Crystal  Case  Functional  Remark  Result
amorphous InGaZnO4 with 6.9 OH groups/nm²  O atom (in C4H11O3Si; bonded to C and Si) of the adsorbed product of the step O-Si(OEt)3* + H2O → O-Si(OH)(OEt)2* + EtOH (earlier: Si(OEt)4 binds at O-H and loses OEt as EtOH), coverage 0.86 per nm²  HSE06 ΔSCF on r2SCAN+rVV10 geometries  not checked against measurements; one small patch, and a learned potential made the glass; the surface is metastable, as it has a lower form; the product may have lower forms  O 1s core-level shift (CLS) referenced to O bonded to C and Si in gas-phase tetraethoxysilane -1.10 eV
monoclinic HfO2(010) between TiN(001) electrodes with 7.5 more O per nm²  added O atom (bonded to 5 Ti at 2.09 to 2.23 Å; 2.4 Å into the electrode from the electrode's outer plane) at interstitial O (2.4 Å into the electrode from the electrode's outer plane) in a stack  LAK ΔSCF on r2SCAN geometries  atoms' shifts narrowly missed their lab check; one small model of the interface; includes a wider rearrangement of the stack; the shift's zero is unsure by a few tenths of an eV; includes this model's interface dipole  O 1s XPS chemical shift relative to the average binding energy 3–5.5 Å from the metal electrode in defect-free monoclinic HfO2(010) 0.24 eV
Al2O3/In0.5Ga0.5As(001) stack (As-terminated substrate)  O atom (bonded to 3 Al at 1.77 to 1.87 Å; 2.7 Å from the defect's centre; 2.2 Å into the amorphous Al2O3 from the interface) at an O vacancy with added F (charge +1; 0.9 Å into the amorphous Al2O3 from the interface) in a stack  r2SCAN ΔSCF on HSE06 geometries  atoms' shifts narrowly missed their lab check; one small model of the interface; the alloy is an ordered stand-in  core-level shift (CLS) of O 1s from its mean binding energy inside the pristine (defect-free) amorphous Al2O3 0.92 eV
HfO2/SiO2 on Si(001)  added O atom (bonded to 2 Si at 1.61 to 1.65 Å with an angle of 137°; 0.8 Å into the Si from the Si/SiO2 interface at the channel's upper face) at interstitial O (charge 0; 0.8 Å into the Si from the Si/SiO2 interface at the channel's upper face) in a stack  PBEsol ΔSCF on HSE06 geometries  atoms' shifts narrowly missed their lab check; one small model of the interface; includes this model's interface dipole  O 1s binding energy shift with respect to the average peak position within the amorphous SiO2 on top of the channel without the defect -1.07 eV; initial-state term of the O 1s binding-energy shift relative to the average line in the amorphous SiO2 on the channel's top face without the defect -0.13 eV; final-state (screening) part of the O 1s shift relative to the mean line inside the amorphous SiO2 on the channel's upper face without the defect -0.94 eV
amorphous Ga-Zn oxide (Ga:Zn = 2:1)  O atom (neighbours Ga at 1.85 Å (which has 4 O), Ga at 1.86 Å (4 O), Ga at 1.98 Å (4 O)), defect-free, quenched sample 7  r2SCAN ΔSCF  not checked against measurements; a learned potential made the glass  oxygen 1s core-level binding energy minus its mean value in the film without defects 0.59 eV
amorphous indium gallium zinc oxide with an atomic ratio of In:Ga:Zn = 3:1:1  O atom (neighbours Ga at 1.84 Å (which has 4 O), In at 2.12 Å (5 O), In at 2.13 Å (6 O), In at 2.47 Å (6 O); 2.4 Å from the defect) at an O vacancy holding one H (charge +1; as H on metal; the missing O was bonded to 3 In; nearest metals In at 2.0 Å, In at 2.1 Å, In at 2.3 Å, Zn at 2.8 Å and Ga at 3.3 Å)  r2SCAN ΔSCF  not checked against measurements; a learned potential made the glass; includes a lasting rearrangement of the glass; without the cell's charged background, about 0.2 eV higher per unit of positive charge  oxygen 1s core-level binding energy minus its mean value in the film without defects 0.46 eV
a-HfO2 on a-Al2O3  O atom (bonded to 4 Hf at 2.13 to 2.30 Å; 3.4 Å from the defect's centre; 1.4 Å into the amorphous HfO2 from the interface) at interstitial H (charge +1; 1.9 Å into the amorphous HfO2 from the interface) in a stack  HSE06 ΔSCF  atoms' shifts narrowly missed their lab check; one small model of the interface; includes a wider rearrangement of the stack  core-level shift (CLS) of O 1s from its mean binding energy inside the pristine (defect-free) amorphous HfO2 0.94 eV
adsorbate-free Pt (111) facet  O atom (bonded to H and C, and to Pt of the surface) of intact adsorbed MeOH, coverage 0.94 per nm²  RPBE ΔSCF on r2SCAN+rVV10 geometries  not checked against measurements  core-level O 1s binding-energy shift (relative to O bonded to H and C in gaseous MeOH, after adding the adsorbate-free surface's work function) -1.00 eV